Simulation summary

Compound & Space group & System & Functional & Remark & Result \\
\hline
the aqueous cleavage of the Ge-N bond of GeF3-NHGe(OH)3 (a cluster model of the oxidised surface of a nitride of Ge) by H3PO4 & - & 3 further explicit waters, etchant at 1 mol/L, associative path & LC-ωPBE-D3(BJ)/SMD//B3LYP-D4 & this method missed its lab check; the change with temperature is unreliable & decadic logarithm of the Eyring–Polanyi rate per bond in s⁻¹ at 80 °C with etchant at 1 mol dm⁻³ 3.3; decadic logarithm of the Eyring–Polanyi rate per bond in s⁻¹ at 160 °C with etchant at 1 mol dm⁻³ 5.2 \\
alpha-GaN & - & (Liᵢ + Cd_Ga) complex, charge +1, spin 1/2, about Cs symmetry, nucleus: Li with 3 N at 1.97 Å, 5 Ga at 2.34 to 2.41 Å and 1 Cd at 2.40 Å, part of the defect, 3.95 Å from the atom with the most spin & PBEsol on HSE06 geometries & - & contact hyperfine coupling to the lithium-7 nucleus -0.23 MHz; ⁷Li dipolar hyperfine coupling T (A∥ = a_iso + 2T) 0.10 MHz; e²qQ/h for ⁷Li -0.20 MHz; local spin population from Voronoi analysis 0.000 electrons \\
(Ba, Nb) co-doped monoclinic ZrO₂ (P21/c) with 3.12% Ba and 6.25% Nb on the cation sites & - & unstressed, disorder represented by a single Zr₂₉Nb₂BaO₆₄ quasirandom cell & HSE06 on r2SCAN+rVV10 geometries & not checked against measurements & highest occupied level relative to that of the polar Pca2_1 phase, aligned at the anions 0.06 eV; CBO with respect to the polar Pca21 phase, aligned at the anions 0.02 eV \\
ordered Hf₀.₅Zr₀.₅O₂ & Pc & (Ti_Hf + Al_Hf) complex, polar orthorhombic phase, Hf and Zr in alternate (001) planes, charge -1, atom: O with 1 Al at 2.01 Å, 2 Zr at 2.14 to 2.30 Å and 1 Ti at 2.26 Å, 2.0 Å from the defect & DFT-r2SCAN & - & net Bader charge on O in the ground state -1.39 e; Δq_Bader(O) relative to the pristine bulk -0.05 e \\